DFT results

crystal	space group	case	functional	remark	result
4H-SiC(0001), with one OH on each top Si atom	-	C atom (bonded to 3 H and O; one of 4 alike) of intact adsorbed Hf(OMe)4, coverage 1.02 per nm²	r²SCAN ΔSCF on r²SCAN+rVV10 geometries	not checked against measurements; an idealized termination	C 1s core-electron binding energy shift (ΔCEBE) from C bonded to 3 H and O in an isolated Hf(OMe)4 molecule -1.41 eV; initial-state part of the C 1s shift (relative to C bonded to 3 H and O in gaseous Hf(OMe)4) -0.30 eV; final-state (screening) part of the C 1s shift (relative to C bonded to 3 H and O in gaseous Hf(OMe)4) -1.11 eV
one Cl atom replacing one O atom in amorphous In-Ga-Zn oxide (In:Ga:Zn atomic ratio 4:1:1)	-	on O site, pre-defect bond distances 2.07 Å to Ga and 2.18/2.19/2.20 Å to In	HSE	a learned potential made the glass; not checked against measurements; one site in one model	ΔE for filling V_O with ½Cl$_{2}$ (q = +2 → +1, E$_{F}$ = E$_{CBM}$, negative if favorable) -0.31 eV
AlN(0001), with NH2 on three in four of the top Al atoms and NH3 on the rest	-	bis(acetylacetonato)dicarbonylruthenium adsorbed, 1.00 nm² cell	rev-vdW-DF2//r²SCAN+rVV10	not checked against measurements; crowded by its periodic images; the polar slab has an unscreened field	energy of molecular adsorption, with negative values meaning bound -0.64 eV
clean W(110)	-	reaction Mo(cht)(CO)3 → C10H7MoO3* + H* (by C-H scission; Mo(cht)(CO)3 = tricarbonyl(cycloheptatriene)molybdenum) at a full inhibitor layer of bis(dimethylamino)dimethylsilane (bound by SiMe2(NMe2)2 → SiC4H12N* + C2H6N*; 1.3 per nm²), surface cell area 1.48 nm²	r²SCAN+rVV10	the inhibitors move aside, over an unknown barrier	C–H distance between the reacting atoms in the transition state 1.46 Å; H–W distance between the reacting atoms in the transition state 2.29 Å; C–W distance between the reacting atoms in the transition state 2.24 Å
second transition state in the aqueous cleavage of the Si-O bond of Si(OSiH3)F2-OSiH3 (a cluster model of SiO2) by acid hydrolysis with H3O⁺	-	3 further explicit waters, etchant at 1 mol/L, associative path; at this point: H transfer	B3LYP-D4/C-PCM	-	Si-O bond distance (bond to the leaving group) 1.794 Å; unsigned wavenumber of the imaginary mode 468 cm⁻¹
a-Al$_{2}$O$_{3}$ slab with 7.2 surface OH per nm²	-	MoF6 adsorbed on a full inhibitor layer of bis(dimethylamino)dimethylsilane (bound by SiMe2(NMe2)2 + H* → SiC4H12N* + C2H7N; 1.8 per nm²), less one molecule per cell,, surface cell area 1.11 nm²	transition-state theory on HSE06-D3(BJ)//r²SCAN+rVV10	not checked against measurements; one patch of a glass that a learned potential made; the slab has a lower form; with estimated vibrations	Arrhenius activation energy for molecular desorption (400 °C) 1.02 eV; log10 k$_{des}$ (k$_{des}$ in s⁻¹) for desorption of the intact molecule at 250 °C 8.1; log10 k$_{des}$ (k$_{des}$ in s⁻¹) for desorption of the intact molecule at 400 °C 10.3; log10 k$_{des}$ (k$_{des}$ in s⁻¹) for desorption of the intact molecule at 550 °C 11.7
intermediate in the aqueous cleavage of the Si-Si bond of SiHF2-SiH3 (a cluster model of silicon) by water	-	3 further explicit waters, in pure water, associative path; at this point: adduct	ωB97M-V/SMD//B3LYP-D4	-	Wiberg bond index of the Si–Si bond to the leaving group 0.91; partial charge on the central Si from IAO population analysis 1.32 e; intrinsic atomic orbital (IAO) charge of the departing silicon 0.28 e; Si–O Wiberg index for the newly created bond 0.64
reaction MoH2(Cp)* → MoH(Cp)* + H* on Si-terminated hexagonal MoSi2(10-11)	-	-	rev-vdW-DF2	-	TS Mo···H distance (bond cleavage) 2.47 Å; transition-state imaginary-mode wavenumber with immobile slab atoms, sign dropped 568 cm⁻¹; q$_{ads}$(TS), net Bader charge -0.02 e; zero-point energy correction to the forward activation energy -0.05 eV
monoclinic HfO$_{2}$	-	Hf-site Os, spin-polarized, total moment 1 μB at charge state +3 and 2 μB at charge state +2	r²SCAN	the host also self-traps holes; such barriers missed their lab check, and real ones can be far lower	classical barrier to hole trapping by the defect in charge state +2, from configuration-coordinate curves 0.17 eV
a free-standing (-111) film of 8 cation layers cut from monoclinic (P21/c) Hf0.5Zr0.5O2	-	Hf and Zr in alternate planes, with 4 H2O taken up on each face per 44 Å² cell	r²SCAN+rVV10	not checked against measurements; some molecules are loosely bound and turn easily; sensitive to the arrangement of H	interlayer relaxation between cation layers 7 and 8 relative to the bulk (numbered from the surface with the higher vacuum level) -0.2 %
pristine W(110) compared with an amorphous Si$_{3}$N$_{4}$ surface carrying 4.3 NH$_{2}$ and 4.3 NH groups per nm²	-	initial uptake of HfCl4 after the inhibitor trichloro(propyl)silane (100 Pa; a layer with a one-molecule gap in each cell wherever it stays), precursor gas at 10 Pa	transition-state theory on rev-vdW-DF2//r²SCAN+rVV10 (no better than guessing on published processes)	this method missed its lab check on sticking probabilities; first steps on ideal surfaces, not a film's selectivity; one patch of a glass that a learned potential made; the slab has a lower form; this approach missed its lab check on selectivity; uptake on W(110) is rough	decadic logarithm of the uptake rate ratio r(W(110))/r(Si$_{3}$N$_{4}$) at 150 °C 19.4; decadic logarithm of the uptake rate ratio r(W(110))/r(Si$_{3}$N$_{4}$) at 250 °C 16.8
a C dangling bond (backed by three Si) near the interface of SiO2 on the polar faces of 4H-SiC (model 3)	-	0.9 Å into the 4H-SiC from interface 2, the C face, (000-1), of 4H-SiC against SiO2	TASK	one site in one model; the same calculation in HSE06 failed its lab check	trap energy E$_{T}$ − E$_{V}$ for the 0/-1 transition, with E$_{V}$ of 4H-SiC 1.39 eV
a-In–Ga–Zn–O with cation ratio In:Ga:Zn = 3:2:1	-	In atom (neighbours O at 2.04, 2.06, 2.11, 2.22 and 2.36 Å; nearest metal Ga at 3.17 Å; 2.56 Å from the defect) at an O vacancy (charge +1; the missing O was bonded to 1 In, 1 Ga and 1 Zn; nearest metals Ga at 1.9 Å, Zn at 2.5 Å, In at 2.6 Å, In at 3.1 Å and Ga at 3.4 Å)	r²SCAN	a learned potential made the glass; it may ionize in a larger cell; this form is never the stable one in HSE06	s-projected atomic spin population (PAW sphere) 0.004 electrons; n$_{p}$↑ − n$_{p}$↓ within the atomic PAW sphere 0.000 electrons; d contribution to the atomic spin moment inside the PAW sphere 0.000 electrons
AlIn$_{3}$As$_{4}$	P$\bar{4}$3m	In-site Na, ordered alloy	DD-RSH-CAM	a charge may not be stable; a further charge may be stable	highest stable defect charge state 2 e
reaction NiSi(s) + SiH4(g) → NiSi2(s) + 2 H2(g)	-	-	r²SCAN+rVV10//rev-vdW-DF2	not checked against measurements	ΔE$_{el}$ for the reaction -0.29 eV; reaction free energy at 200 °C with each gas at 1 bar -0.81 eV; reaction free energy at 300 °C with each gas at 1 bar -0.91 eV; reaction free energy at 400 °C with each gas at 1 bar -1.01 eV
bare (110) face of NiAl	-	reaction Hf(NMe2)4 → Hf(NMe2)3* + NMe2* (Hf(NMe2)4 = tetrakis(dimethylamido)hafnium) at a full inhibitor layer of aniline (bound by aniline → C6H6N* + ½ H2; 4.3 per nm²), less one molecule per cell,, surface cell area 0.92 nm²	r²SCAN+rVV10	not checked against measurements; a structure isn't fully relaxed; a surface atom is drawn up, over an unknown barrier; crowded by its periodic images; from a constrained structure, not a true saddle	energy barrier with respect to the adsorbed state 2.70 eV